Calculated properties

r2SCAN predicts that monoclinic Al3AsGa3P5 (space group Cm, no. 8) (remark: doubtful: it includes the strain energy of another functional's geometry) has a mixing enthalpy with respect to P1 GaAlAs2 and P1 GaAlP2 of 3.358 meV per atom.